DFT results

Crystal, Space group, Theory, Result
Sc4AsSbBi2, P2/m, LDA, E_f -1.03 eV/atom
InGaAsBi, I212121, PET-OMAD-S (machine-learned potential), average volume per atom 29.7 Å³/atom